{"compound": "MoFe₆Co", "space_group": "P6̄m2, No. 187", "method": "PBE", "density of states within about 0.2 eV of the Fermi level [states/eV per atom]": 1.157}
{"compound": "NiCu₃", "space_group": "Pmmm, No. 47", "system": "-3.6% biaxial strain in the (001) plane, other dimensions held", "method": "PBE", "density of states within about 0.2 eV of the Fermi level [states/eV per atom]": 0.475, "mean Fermi velocity [10⁵ m/s]": 5.292, "mean in-plane stress, positive in tension [GPa]": -15.63}
{"compound": "NbSnS₂", "space_group": "P6₃/mmc, No. 194", "system": "at 1.5 GPa", "method": "PBEsol", "remark": "doubtful", "density of states within about 0.2 eV of the Fermi level [states/eV per atom]": 0.314}
{"compound": "ThFe2", "space_group": "Fd-3m", "system": "at 6 GPa", "method": "r2SCAN+rVV10", "density of states within about 0.2 eV of the Fermi level [states/eV per atom]": 1.054, "spin polarisation near the Fermi level [%]": -44.95, "largest spin moment on one atom [μB]": 2.345}
{"compound": "Cu₄In₃Sn", "space_group": "Pmm2, No. 25", "system": "+2% uniaxial strain along [100], other dimensions held", "method": "PBEsol", "density of states within about 0.2 eV of the Fermi level [states/eV per atom]": 0.321, "energy relative to the unstrained cell [meV/atom]": 2.213, "uniaxial stress, positive in tension [GPa]": 1.907}
{"compound": "WN", "space_group": "P63/mmc", "method": "PBEsol", "density of states within about 0.2 eV of the Fermi level [states/eV per atom]": 0.396, "mean Fermi velocity [10⁵ m/s]": 8.041}
{"compound": "B2 MgAu", "method": "BLYP", "density of states within about 0.2 eV of the Fermi level [states/eV per atom]": 0.285, "mean Fermi velocity [10⁵ m/s]": 13.71}
{"compound": "MoWSe₆", "space_group": "P4mm, No. 99", "method": "r2SCAN+rVV10", "remark": "doubtful", "density of states within about 0.2 eV of the Fermi level [states/eV per atom]": 0.289}
{"compound": "Ti4CN3", "space_group": "C2/m", "method": "LDA", "density of states within about 0.2 eV of the Fermi level [states/eV per atom]": 0.351}
{"compound": "Hf₂CS MAX phase", "space_group": "P6₃/mmc, No. 194", "method": "LAK", "remark": "doubtful", "density of states within about 0.2 eV of the Fermi level [states/eV per atom]": 0.174}
{"compound": "MnAuP", "space_group": "P6̄2m, No. 189", "method": "WC", "density of states within about 0.2 eV of the Fermi level [states/eV per atom]": 0.813, "spin polarisation near the Fermi level [%]": -29.70, "largest spin moment on one atom [μB]": 3.752}
{"compound": "rhombohedral Sb", "space_group": "R-3m", "system": "+1% biaxial strain in the (0001) plane", "method": "r2SCAN+D3(BJ)", "remark": "doubtful", "density of states within about 0.2 eV of the Fermi level [states/eV per atom]": 0.080}
{"compound": "Ti2CN", "space_group": "P4/mmm", "method": "r2SCAN", "density of states within about 0.2 eV of the Fermi level [states/eV per atom]": 0.305, "mean Fermi velocity [10⁵ m/s]": 6.258}
{"compound": "ThRu₂Ga₂", "space_group": "I4/mmm, No. 139", "method": "PBEsol", "density of states within about 0.2 eV of the Fermi level [states/eV per atom]": 0.441}
{"compound": "Sr₂HfMnO₆", "space_group": "P4/mmm, No. 123", "system": "at 20 GPa", "method": "PBEsol", "remark": "not the ground state; doubtful", "density of states within about 0.2 eV of the Fermi level [states/eV per atom]": 0.090, "spin polarisation near the Fermi level [%]": 99.45}
{"compound": "Mn₃CoSi₄", "space_group": "R3, No. 146", "method": "vdW-DF-cx", "density of states within about 0.2 eV of the Fermi level [states/eV per atom]": 0.732, "spin polarisation near the Fermi level [%]": -9.02, "largest spin moment on one atom [μB]": 0.488}
{"compound": "C15 TaV2", "space_group": "Fd-3m", "system": "+1% uniaxial strain along [001]", "method": "PBEsol", "density of states within about 0.2 eV of the Fermi level [states/eV per atom]": 1.483, "energy relative to the unstrained cell [meV/atom]": 0.556, "uniaxial stress, positive in tension [GPa]": 1.331}
{"compound": "TaNbCN", "space_group": "P4/mmm, No. 123", "system": "+3% uniaxial strain along [001]", "method": "r2SCAN", "density of states within about 0.2 eV of the Fermi level [states/eV per atom]": 0.381, "mean Fermi velocity [10⁵ m/s]": 8.483, "energy relative to the unstrained cell [meV/atom]": 17.23, "uniaxial stress, positive in tension [GPa]": 16.07}
{"compound": "Ti3Hf2C2N3", "space_group": "Cm", "system": "-4.5% biaxial strain in the (010) plane, other dimensions held", "method": "PBE", "density of states within about 0.2 eV of the Fermi level [states/eV per atom]": 0.281}
{"compound": "InGaAsBi", "space_group": "Pmm2, No. 25", "system": "+2.4% biaxial strain in the (100) plane, other dimensions held", "method": "LDA", "density of states within about 0.2 eV of the Fermi level [states/eV per atom]": 0.168}
{"compound": "Ti₂NbN₃", "space_group": "P3̄m1, No. 164", "system": "+2.4% biaxial strain in the (0001) plane", "method": "LDA", "density of states within about 0.2 eV of the Fermi level [states/eV per atom]": 0.483}
{"compound": "AgInSn2", "space_group": "P-6m2", "method": "TPSS", "remark": "doubtful", "density of states within about 0.2 eV of the Fermi level [states/eV per atom]": 0.438}
{"compound": "MgCdSe2", "space_group": "P4mm", "method": "r2SCAN+rVV10", "density of states within about 0.2 eV of the Fermi level [states/eV per atom]": 0.099}
{"compound": "TiNbAl₆", "space_group": "C2/m, No. 12", "system": "+1% biaxial strain in the (100) plane", "method": "LDA", "density of states within about 0.2 eV of the Fermi level [states/eV per atom]": 0.340, "energy relative to the unstrained cell [meV/atom]": 2.835, "mean in-plane stress, positive in tension [GPa]": 3.006}
{"compound": "Ru6GeAs", "space_group": "R-3m", "method": "LAK", "density of states within about 0.2 eV of the Fermi level [states/eV per atom]": 1.128}
{"compound": "RuCoNiAl₃", "space_group": "P4mm, No. 99", "system": "on the lattice of RuIrNiAl3", "method": "SCAN", "density of states within about 0.2 eV of the Fermi level [states/eV per atom]": 0.387, "spin polarisation near the Fermi level [%]": -1.74, "largest spin moment on one atom [μB]": 0.799}
{"compound": "Ba₂TiVS₆", "space_group": "P3̄m1, No. 164", "method": "r2SCAN+rVV10", "remark": "doubtful", "density of states within about 0.2 eV of the Fermi level [states/eV per atom]": 0.214}
{"compound": "Si₃C₂Sn", "space_group": "P3m1, No. 156", "system": "at 8 GPa", "method": "LDA", "remark": "doubtful: the k-mesh, or the interpolation on it, may be too coarse", "density of states within about 0.2 eV of the Fermi level [states/eV per atom]": 0.290}
{"compound": "AgCu₂Sn", "space_group": "Amm2, No. 38", "system": "+2% biaxial strain in the (100) plane", "method": "r2SCAN", "density of states within about 0.2 eV of the Fermi level [states/eV per atom]": 0.245}
{"compound": "CoPd₂NiGe₄", "space_group": "Pm, No. 6", "system": "+1.5% uniaxial strain along [001]", "method": "LDA", "density of states within about 0.2 eV of the Fermi level [states/eV per atom]": 0.314, "energy relative to the unstrained cell [meV/atom]": 1.284, "uniaxial stress, positive in tension [GPa]": 1.868}
{"compound": "Pb₂CoReO₆", "space_group": "I4/m, No. 87", "method": "PBE", "density of states within about 0.2 eV of the Fermi level [states/eV per atom]": 0.458, "spin polarisation near the Fermi level [%]": -58.42, "largest spin moment on one atom [μB]": 2.377}
{"compound": "B1 CdSe", "method": "r2SCAN", "density of states within about 0.2 eV of the Fermi level [states/eV per atom]": 0.174, "mean Fermi velocity [10⁵ m/s]": 3.131}